According to DFT-PBEsol, ordered Sn0.5Ge0.5 (space group P-6m2, hexagonal) (remark: without LO-TO splitting) has a maximum zone-center phonon frequency (no LO-TO splitting) of 247 cm-1.

At the PET-MAD-S 1.6 (machine-learned potential) level, BaCu3Si (space group R3m) (remark: doubtful: the cell isn't fully relaxed; without LO-TO splitting) shows a maximum zone-center phonon frequency (no LO-TO splitting) of 329 cm-1.